Calculated properties

According to PBEsol, the (111) face of c-Si (9.5 Å thick hydrogen-passivated film) has an electron affinity of 3.8 eV.

At the PBEsol level, an isolated sheet of ordered W0.5Mo0.5S1.5Se0.5 (space group Cm) (1-layer slab) (remark: doubtful) shows an electron affinity of 4.1 eV.

According to PBE+D4, the (001) face of Hg3O2Cl2 (space group P2_1/c) (12.8 Å thick layer) (remark: doubtful: the cells may differ in a second way, such as a distortion that only some of them made, so their differences needn't come from the stated change) has an electron affinity of 5.9 eV.

At the PBEsol level, an isolated sheet of HgSbSe3 shows an electron affinity of 5.0 eV.

According to PBE, the (110) surface of LiZnP (space group F-43m) (10.2 Å film) has an electron affinity of 3.0 eV.

At the PBE0@PBE level, the (100) face of ordered Ga0.6Al0.4As (space group Imm2) (8.1 Å thick layer) shows an electron affinity of 3.5 eV.

At the PBEsol level, the (10-10) surface of Ga3PAs2 (space group P63mc) (10.2 Å film) shows an electron affinity of 4.0 eV.

At the vdW-DF-C09 level, an isolated sheet of ordered HfSe1.5S1.5 (space group Pm) (layer count 2) (remark: doubtful) shows an electron affinity of 5.5 eV.